At the SCAN0 level, Co2SbAsS2 in P21, #4 shows an enthalpy of mixing ΔH_mix from the Pca21 end members CoAsS and CoSbS of 23.79 meV atom⁻¹.